At the LDA level, ordered In0.25Ga0.75Te (I-42m, tetragonal) (remark: doubtful: the cell and its end members may not have kept one structure) shows an energy of mixing from InTe and GaTe in the I4/mcm structure of 26.30 meV/atom.